Computed values

Formula & Space group & System & Method & Near-Fermi-level density of states (DOS, window half-width ≈ 0.4 eV) [states/eV per atom] \\
\hline
Zr2VCo3 & R-3m & neutral Zr vacancy, 24-atom cell & DFT-HSE06 & 0.540 \\
cubic RhPd$_3$ & Pm$\bar{3}$m & neutral Rh-on-Pd antisite defect, 32-atom cell & DFT-HSE06 & 1.070 \\
Ta3Ag & Pm-3n & - & DFT-HSE06 & 1.028 \\
cubic Co$_4$SnSb$_{12}$ & Im$\bar{3}$ & neutral Sb-on-Co antisite defect, 34-atom cell & optB86b-vdW & 0.447 \\
tetragonal Zr$_5$Co$_2$Ga & I4/mcm & Al replacing Ga, 1 in 4 & DFT-HSE06 & 0.659 \\
hexagonal TaRu$_3$ & P6$_3$/mmc & - & DFT-HSE06 & 0.858 \\
SrCuGa6 & P4/mmm & neutral Ga vacancy (next to 5 Ga), 32-atom cell & DFT-HSE06 & 0.239 \\
rhombohedral ScRu$_2$RhGa$_4$ & R$\bar{3}$m & Al replacing Ga (next to 6 Ga, 3 Rh, 4 Ru and 1 Sc), 1 in 16 & DFT-HSE06 & 0.227 \\